Calculated properties

Crystal, System, Theory, Remark, Energy of the equally strained parent crystal relative to the unstrained bulk monoclinic (P21/c) phase [meV per cation]
a free-standing (101) film of 8 cation layers cut from polar orthorhombic (Pca21) Hf0.5Zr0.5O2, "polar axis c, Hf and Zr in alternate planes, at -3% biaxial strain, bare", one-shot HSE06 on r2SCAN+rVV10 orbitals and geometries, not checked against measurements, 144.4
vacuum-separated ZrO2 (011) slab containing 8 cation planes and constructed from the non-centrosymmetric orthorhombic structure (space group Pca2_1), "polar axis: c, biaxial strain: -1.5%, adsorbates: none", HSE06 on r2SCAN+rVV10 geometries, not checked against measurements, 77.4